Relaxed structures from a DFT study of Ti on Ga's site at the Ga core of the 30° Shockley partial in GaAs (F-43m)

They can include metastable forms and reference structures, such as a clean host or a free molecule. Learned potentials proposed many of the starting structures, and made any amorphous part.

The defect in the dipole's cell (As288Ga287Ti, charge -1, net moment 2 μB), relaxed in r2SCAN:
576
Lattice="21.4436 -19.6645 0.9696 20.3312 19.6645 -0.8532 0 0 16.0337" pbc="T T T"
As 12.494 9.414 -0.372
Ga 28.725 10.237 -0.28
As 17.194 6.132 -0.19
As 24.152 6.123 -0.152
Ga 19.514 6.942 -0.154
Ga 26.458 6.941 -0.202
As 19.491 9.396 -0.164
As 26.429 9.392 -0.204
Ga 14.827 10.227 -0.245
Ga 21.808 10.211 -0.155
As 14.852 12.693 -0.223
Ga 24.217 3.671 -0.101
As 21.813 12.666 -0.117
Ga 17.19 13.494 -0.132
Ga 24.125 13.488 -0.142
As 24.16 15.942 -0.065
Ga 15.158 0.399 0.045
As 17.279 15.947 -0.022
Ga 19.603 16.78 -0.002
As 12.899 -0.433 0.096
Ga 26.858 -2.858 0.226
Ga 12.95 -2.888 0.276
As 31.659 -3.576 0.368
Ga 10.726 -6.253 0.477
Ga 31.626 -6.059 0.478
As 10.717 -3.846 0.481
As 8.396 -6.996 0.605
Ga 6.128 -2.872 0.737
Ga 34.03 -2.802 0.858
As 6.213 -0.407 0.906
Ga 3.959 0.425 0.974
As 41.227 -0.421 1.113
Ga 38.942 0.419 1.176
As 4.228 2.879 1.212
As 34.173 -0.358 1.301
Ga 6.59 3.675 1.277
As 6.641 6.139 1.371
Ga 34.488 3.769 1.533
Ga 8.986 6.927 1.548
As 34.526 6.205 1.55
Ga 11.328 10.258 1.606
As 11.415 2.797 1.679
As 32.193 3.001 1.685
As 13.685 6.127 1.712
Ga 29.908 7.001 1.679
As 29.891 9.439 1.7
Ga 13.727 3.665 1.787
As 27.622 6.135 1.793
Ga 16.011 6.946 1.796
As 15.998 9.406 1.774
As 22.962 9.389 1.845
Ga 18.325 10.214 1.836
Ga 25.271 10.205 1.809
As 25.265 12.654 1.844
As 9.514 -0.609 1.938
As 18.429 2.855 1.901
As 25.382 2.855 1.907
Ga 20.74 3.67 1.914
Ga 27.679 3.679 1.85
As 20.679 6.123 1.858
Ga 22.991 6.936 1.852
As 18.341 12.67 1.875
Ga 20.663 13.489 1.897
As 23.219 -0.42 2.04
As 30.049 -0.404 1.951
Ga 25.519 0.403 2.002
As 20.724 15.944 1.992
Ga 23.04 16.779 1.969
As 16.267 -0.415 2.095
Ga 11.697 0.367 2.075
Ga 18.563 0.406 2.055
As 18.737 -16.783 2.223
Ga 21.05 -15.956 2.186
As 21.04 -3.684 2.182
Ga 16.392 -2.866 2.207
Ga 23.352 -2.871 2.182
As 21.111 -13.5 2.257
Ga 16.501 -12.662 2.321
Ga 23.432 -12.684 2.265
As 16.503 -10.214 2.338
As 23.452 -10.226 2.289
Ga 18.811 -9.401 2.292
Ga 25.777 -9.414 2.329
As 18.788 -6.95 2.27
As 25.768 -6.956 2.299
Ga 14.149 -6.146 2.348
Ga 21.099 -6.137 2.253
As 14.1 -3.694 2.289
As 28.057 -3.677 2.269
Ga 30.381 -2.819 2.296
Ga 28.094 -6.133 2.366
Ga 32.175 0.659 2.383
As 30.451 -10.258 2.475
Ga 11.875 -9.431 2.468
As 11.858 -6.991 2.492
As 32.793 -6.928 2.521
Ga 9.547 -2.96 2.463
Ga 7.236 -6.192 2.627
Ga 35.135 -6.143 2.747
As 7.252 -3.755 2.693
As 35.197 -3.686 2.851
Ga 37.555 -2.886 2.95
Ga 7.527 0.397 2.894
As 2.843 -0.42 2.979
Ga 0.56 0.42 3.043
As 37.793 -0.432 3.16
Ga 35.511 0.368 3.267
As 7.781 2.837 3.288
As 35.619 2.858 3.476
Ga 10.156 3.584 3.601
As 10.162 6.073 3.588
Ga 33.377 6.999 3.573
As 12.493 9.406 3.639
Ga 31.083 3.85 3.698
As 31.05 6.264 3.687
Ga 12.489 6.93 3.69
Ga 28.737 10.225 3.727
As 14.923 2.848 3.834
As 28.841 2.862 3.842
As 17.188 6.123 3.816
Ga 26.465 6.948 3.803
As 19.489 9.393 3.843
As 26.433 9.398 3.802
Ga 14.825 10.22 3.768
As 14.847 12.683 3.795
As 21.915 2.853 3.928
Ga 17.245 3.668 3.884
Ga 24.218 3.67 3.905
As 24.159 6.124 3.854
Ga 19.509 6.937 3.855
Ga 21.807 10.209 3.853
As 21.816 12.665 3.891
Ga 17.18 13.489 3.883
Ga 24.13 13.487 3.865
As 24.178 15.944 3.947
As 26.628 -0.422 4.049
Ga 22.056 0.402 4.033
Ga 28.913 0.381 3.975
As 17.236 15.944 3.988
Ga 19.566 16.776 4.005
As 19.762 -0.417 4.051
Ga 15.061 0.4 4.081
As 22.189 -16.782 4.184
Ga 17.581 -15.96 4.243
Ga 24.52 -15.955 4.191
As 17.57 -3.689 4.206
As 24.53 -3.692 4.208
Ga 19.87 -2.868 4.174
Ga 26.849 -2.866 4.237
As 12.749 -0.437 4.177
As 17.642 -13.502 4.306
As 24.588 -13.498 4.272
Ga 19.953 -12.683 4.269
Ga 26.921 -12.688 4.332
As 19.966 -10.226 4.292
As 26.951 -10.224 4.348
Ga 22.283 -9.411 4.288
As 15.324 -6.96 4.335
As 22.265 -6.956 4.265
Ga 17.627 -6.139 4.275
Ga 24.585 -6.145 4.287
Ga 12.936 -2.884 4.296
As 13.047 -10.233 4.442
Ga 15.347 -9.406 4.353
As 29.297 -6.933 4.398
As 31.658 -3.581 4.384
Ga 29.286 -9.407 4.452
Ga 10.682 -6.153 4.5
Ga 31.628 -6.065 4.488
As 10.646 -3.692 4.516
As 8.388 -6.996 4.613
Ga 6.164 -2.902 4.741
Ga 34.037 -2.843 4.855
As 6.347 -0.438 4.886
Ga 32.252 0.651 4.867
Ga 4.051 0.416 4.973
As 41.157 -0.423 5.138
Ga 38.87 0.414 5.215
As 4.242 2.875 5.216
As 34.372 -0.431 5.292
Ga 6.593 3.683 5.276
As 6.642 6.143 5.374
Ga 34.51 3.752 5.498
As 32.226 2.975 5.646
As 34.535 6.191 5.551
Ga 8.986 6.928 5.553
Ga 11.326 10.254 5.615
As 11.379 2.78 5.702
As 13.674 6.108 5.724
Ga 29.903 7.004 5.719
As 29.891 9.439 5.722
Ga 13.716 3.642 5.803
Ga 27.669 3.683 5.829
As 27.617 6.138 5.802
Ga 16.006 6.928 5.804
As 15.998 9.386 5.779
Ga 18.323 10.205 5.844
Ga 25.271 10.198 5.818
As 30.237 -0.351 5.947
As 18.438 2.857 5.907
As 25.374 2.855 5.916
Ga 20.747 3.67 5.921
As 20.681 6.123 5.865
Ga 22.993 6.935 5.858
As 22.961 9.386 5.853
As 25.26 12.646 5.857
As 18.341 12.662 5.881
Ga 20.662 13.484 5.902
Ga 18.598 0.407 6.034
Ga 25.483 0.402 6.04
As 20.712 15.94 5.988
Ga 23.029 16.779 5.966
As 16.313 -0.423 6.053
As 23.194 -0.423 6.064
As 18.716 -16.787 6.233
Ga 21.034 -15.957 6.197
As 21.033 -3.688 6.191
Ga 16.411 -2.875 6.204
Ga 23.34 -2.874 6.187
Ga 11.618 0.371 6.235
As 21.102 -13.501 6.267
Ga 16.504 -12.666 6.324
Ga 23.424 -12.679 6.274
As 16.503 -10.218 6.348
As 23.449 -10.223 6.297
Ga 18.811 -9.405 6.302
Ga 25.776 -9.409 6.34
As 18.786 -6.954 6.282
As 25.772 -6.95 6.307
Ga 14.163 -6.162 6.345
Ga 21.096 -6.141 6.262
As 14.123 -3.713 6.278
As 28.069 -3.66 6.274
Ga 30.396 -2.785 6.303
As 11.872 -7.015 6.447
Ga 28.1 -6.122 6.372
As 30.449 -10.259 6.483
Ga 11.88 -9.449 6.452
As 32.786 -6.935 6.534
Ga 7.233 -6.213 6.642
Ga 9.53 -3.012 6.622
As 7.229 -3.775 6.728
Ga 35.127 -6.154 6.766
As 35.17 -3.695 6.874
As 2.844 -0.419 6.944
Ga 37.521 -2.881 6.97
Ga 0.564 0.419 7.015
Ga 7.339 0.425 6.976
As 9.513 -0.619 7.245
As 37.702 -0.42 7.212
As 7.755 2.848 7.3
Ga 35.408 0.439 7.353
As 35.597 2.898 7.495
Ga 10.148 3.594 7.625
As 10.152 6.077 7.598
Ga 33.374 6.986 7.576
As 12.491 9.401 7.646
Ga 31.085 3.724 7.685
As 31.071 6.176 7.686
Ga 12.486 6.927 7.699
Ga 28.726 10.224 7.738
As 14.947 2.85 7.841
As 28.811 2.884 7.841
As 17.195 6.131 7.826
Ga 26.458 6.937 7.815
As 26.428 9.388 7.813
Ga 14.829 10.2 7.772
As 14.857 12.655 7.791
Ga 29 0.441 7.917
As 21.914 2.851 7.939
Ga 17.259 3.679 7.89
Ga 24.218 3.67 7.916
As 24.152 6.122 7.865
Ga 19.515 6.94 7.862
As 19.489 9.394 7.853
Ga 21.806 10.207 7.862
As 21.807 12.661 7.9
Ga 17.183 13.482 7.888
Ga 24.119 13.478 7.874
As 26.697 -0.41 8.027
As 17.241 15.939 7.985
As 24.141 15.932 7.952
Ga 19.574 16.775 8.011
As 12.966 -0.46 8.127
As 19.736 -0.417 8.07
Ga 15.212 0.409 8.055
Ga 22.032 0.399 8.053
As 22.188 -16.784 8.185
Ga 24.519 -15.956 8.193
As 17.566 -3.689 8.22
As 24.521 -3.688 8.209
Ga 19.867 -2.869 8.186
Ga 26.832 -2.861 8.226
Ga 17.577 -15.961 8.259
As 17.637 -13.503 8.317
As 24.585 -13.5 8.275
Ga 19.948 -12.684 8.28
Ga 26.92 -12.695 8.341
As 19.966 -10.228 8.302
Ga 22.281 -9.411 8.298
As 15.318 -6.965 8.348
As 22.265 -6.957 8.273
Ga 17.622 -6.142 8.286
Ga 24.584 -6.143 8.292
Ga 12.989 -2.92 8.295
As 26.947 -10.231 8.357
Ga 15.34 -9.415 8.362
As 29.288 -6.939 8.406
As 31.63 -3.588 8.395
As 13.034 -10.233 8.452
Ga 29.281 -9.413 8.46
Ga 10.734 -6.305 8.49
Ga 31.617 -6.069 8.498
As 10.758 -3.897 8.494
As 8.395 -7.008 8.622
Ga 6.107 -2.901 8.751
Ga 33.997 -2.828 8.879
As 6.141 -0.429 8.911
Ga 3.902 0.439 9
As 41.203 -0.426 9.133
Ga 38.919 0.409 9.193
As 4.22 2.883 9.23
As 34.177 -0.384 9.326
Ga 6.586 3.678 9.298
As 6.635 6.139 9.39
Ga 34.488 3.744 9.537
As 34.526 6.186 9.564
Ga 8.981 6.926 9.566
Ga 11.324 10.249 9.623
As 11.427 2.807 9.691
As 32.191 2.982 9.701
As 13.689 6.129 9.73
Ga 29.909 6.994 9.697
As 29.893 9.432 9.719
As 9.585 -0.625 9.793
Ga 13.743 3.671 9.806
As 27.622 6.134 9.811
Ga 16.016 6.944 9.816
As 16 9.401 9.796
Ga 25.273 10.204 9.826
As 18.436 2.857 9.919
As 25.381 2.855 9.925
Ga 20.746 3.671 9.931
Ga 27.678 3.679 9.868
As 20.681 6.124 9.875
Ga 22.993 6.937 9.87
As 22.963 9.39 9.862
Ga 18.325 10.213 9.854
As 18.34 12.669 9.894
As 25.267 12.654 9.859
Ga 20.66 13.487 9.915
As 30.045 -0.412 9.972
Ga 25.518 0.401 10.021
As 20.71 15.942 10.002
Ga 23.026 16.775 9.984
As 16.298 -0.418 10.106
As 23.218 -0.42 10.06
Ga 11.774 0.39 10.063
Ga 18.587 0.407 10.07
As 18.725 -16.791 10.238
Ga 21.038 -15.959 10.204
As 21.039 -3.686 10.201
Ga 16.413 -2.871 10.223
Ga 23.349 -2.871 10.2
As 21.102 -13.504 10.275
Ga 16.498 -12.67 10.336
Ga 23.423 -12.687 10.284
As 23.443 -10.231 10.306
Ga 18.81 -9.406 10.31
Ga 25.767 -9.42 10.348
As 18.788 -6.954 10.29
As 25.753 -6.964 10.315
Ga 21.098 -6.139 10.27
As 14.124 -3.711 10.31
As 28 -3.691 10.267
Ga 30.303 -2.841 10.293
As 16.501 -10.221 10.356
Ga 14.161 -6.162 10.363
Ga 28.076 -6.145 10.377
Ga 9.565 -3.013 10.429
Ga 32.183 0.639 10.406
As 30.444 -10.263 10.491
Ga 11.881 -9.449 10.484
As 11.871 -7.013 10.507
As 32.787 -6.943 10.536
Ga 7.24 -6.197 10.643
Ga 35.14 -6.177 10.748
As 7.256 -3.755 10.7
Ga 7.5 0.402 10.8
As 35.177 -3.732 10.861
Ga 37.538 -2.897 10.975
As 2.815 -0.424 11
Ga 0.537 0.419 11.062
As 37.79 -0.443 11.187
Ga 35.513 0.361 11.3
As 7.803 2.823 11.289
As 35.617 2.856 11.493
Ga 10.179 3.59 11.624
As 10.164 6.076 11.601
Ga 33.379 6.993 11.587
Ga 31.086 3.841 11.713
As 31.052 6.257 11.705
Ga 12.493 6.934 11.708
As 12.494 9.409 11.656
Ga 28.738 10.229 11.743
As 17.192 6.128 11.837
Ga 26.465 6.95 11.82
As 26.434 9.4 11.82
Ga 14.827 10.222 11.789
As 14.848 12.684 11.813
As 14.933 2.855 11.852
As 21.916 2.854 11.946
As 28.84 2.861 11.86
Ga 17.253 3.673 11.903
Ga 24.218 3.671 11.924
As 24.16 6.125 11.872
Ga 19.513 6.94 11.872
As 19.491 9.395 11.86
Ga 21.809 10.212 11.87
As 21.819 12.668 11.906
Ga 17.181 13.491 11.902
Ga 24.134 13.49 11.881
Ga 28.912 0.381 11.992
As 17.241 15.947 12.009
As 24.183 15.947 11.954
Ga 19.568 16.776 12.022
As 12.79 -0.438 12.149
As 19.763 -0.416 12.076
As 26.627 -0.423 12.068
Ga 15.089 0.407 12.076
Ga 22.057 0.402 12.054
As 22.182 -16.784 12.199
Ga 24.514 -15.957 12.212
As 17.574 -3.688 12.231
As 24.522 -3.693 12.229
Ga 19.873 -2.868 12.196
Ga 17.578 -15.962 12.261
As 17.639 -13.503 12.324
As 24.581 -13.502 12.29
Ga 19.95 -12.683 12.288
As 19.964 -10.227 12.312
Ga 22.28 -9.412 12.308
As 22.262 -6.957 12.285
Ga 17.628 -6.14 12.294
Ga 24.581 -6.146 12.307
As 31.564 -3.616 12.327
Ga 12.946 -2.889 12.3
Ga 26.839 -2.869 12.255
Ga 26.915 -12.696 12.354
As 26.941 -10.235 12.366
Ga 15.347 -9.408 12.372
As 15.326 -6.961 12.359
As 29.271 -6.957 12.41
As 13.048 -10.237 12.464
Ga 29.274 -9.425 12.469
Ga 10.687 -6.156 12.496
Ga 31.591 -6.09 12.491
As 10.655 -3.695 12.498
As 8.391 -6.991 12.63
Ga 6.17 -2.894 12.753
Ti 33.944 -2.797 12.863
As 6.382 -0.432 12.852
Ga 32.27 0.646 12.894
Ga 4.073 0.413 12.96
As 41.156 -0.424 13.164
Ga 38.871 0.417 13.241
As 4.25 2.871 13.228
Ga 6.606 3.665 13.295
As 34.425 -0.389 13.389
As 6.65 6.132 13.386
Ga 34.512 3.756 13.515
As 34.535 6.196 13.57
Ga 8.991 6.927 13.572
Ga 11.328 10.267 13.629
As 11.4 2.801 13.707
As 32.229 2.976 13.669
As 13.683 6.122 13.742
Ga 29.904 7.008 13.733
As 29.89 9.445 13.739
Ga 13.725 3.658 13.821
Ga 27.671 3.684 13.847
As 27.618 6.14 13.819
Ga 16.011 6.941 13.825
As 16.001 9.4 13.802
Ga 25.272 10.204 13.836
As 18.436 2.858 13.927
As 25.375 2.855 13.934
Ga 20.746 3.671 13.94
As 20.682 6.124 13.883
Ga 22.994 6.937 13.875
As 22.963 9.389 13.87
Ga 18.327 10.212 13.862
As 18.347 12.667 13.898
As 25.264 12.653 13.873
Ga 20.668 13.49 13.92
As 30.241 -0.354 13.958
As 20.727 15.945 14.002
Ga 23.045 16.783 13.98
As 16.294 -0.417 14.077
As 23.192 -0.422 14.086
Ga 11.597 0.375 14.144
Ga 18.584 0.407 14.055
Ga 25.482 0.401 14.059
Ga 21.035 -15.955 14.215
As 21.035 -3.686 14.216
Ga 16.4 -2.868 14.221
Ga 23.345 -2.873 14.214
As 18.718 -16.782 14.251
As 21.104 -13.499 14.285
Ga 16.504 -12.662 14.343
Ga 23.425 -12.679 14.294
As 23.449 -10.222 14.315
Ga 18.811 -9.402 14.321
As 18.785 -6.95 14.303
As 25.771 -6.951 14.326
Ga 21.096 -6.138 14.283
As 14.109 -3.7 14.302
As 28.065 -3.665 14.292
Ga 30.392 -2.793 14.305
As 16.503 -10.214 14.368
Ga 25.776 -9.41 14.359
Ga 14.155 -6.151 14.362
Ga 28.1 -6.127 14.392
As 30.452 -10.259 14.499
Ga 11.876 -9.432 14.469
As 11.861 -6.994 14.466
As 32.786 -6.918 14.54
Ga 9.534 -2.965 14.586
Ga 7.235 -6.195 14.66
As 7.24 -3.759 14.74
Ga 35.128 -6.115 14.772
As 35.221 -3.64 14.889
Ga 37.559 -2.87 15.011
As 2.88 -0.416 14.95
Ga 0.593 0.42 15.027
Ga 7.409 0.407 14.957
As 9.578 -0.6 15.06
As 37.709 -0.404 15.242
As 7.768 2.84 15.316
Ga 35.435 0.521 15.415
As 35.612 2.955 15.528
Ga 10.155 3.587 15.639
As 10.159 6.076 15.614
Ga 33.372 6.999 15.593
Ga 31.085 3.733 15.704
As 31.07 6.184 15.702
Ga 12.488 6.936 15.715
Ga 29.002 0.438 15.927
As 14.94 2.848 15.86
As 28.815 2.883 15.858
Ga 17.25 3.678 15.909
As 26.701 -0.41 16.044
As 21.912 2.852 15.957
As 19.724 -0.416 16.091
Ga 22.023 0.399 16.072
As 22.197 -16.783 16.199
Ga 24.53 -15.959 16.21
As 17.554 -3.683 16.239
As 24.538 -3.684 16.234
Ga 19.858 -2.867 16.205
Ga 17.597 -15.939 16.279
As 17.646 -13.486 16.335
As 24.592 -13.501 16.29
Ga 19.957 -12.674 16.298
As 19.971 -10.22 16.32
Ga 22.287 -9.406 16.317
As 22.271 -6.952 16.292
Ga 17.614 -6.135 16.304
Ga 24.59 -6.139 16.313
Ga 26.928 -12.698 16.354
As 26.954 -10.231 16.372
Ga 15.336 -9.405 16.38
As 15.309 -6.954 16.367
As 29.297 -6.934 16.424
As 13.029 -10.219 16.469
Ga 29.286 -9.409 16.476
